{"compound": "SnH₄/Cu(111), clean surface", "system": "coverage 1.14 per nm², reacted: split into SnH2 (on Cu) and 2 × H (on Cu), 2 Sn-H bonds opened", "method": "r2SCAN+rVV10", "d_min(Sn_ads-Cu_surf) [Å]": 2.59, "d_min(H_ads-Cu_surf) [Å]": 1.71}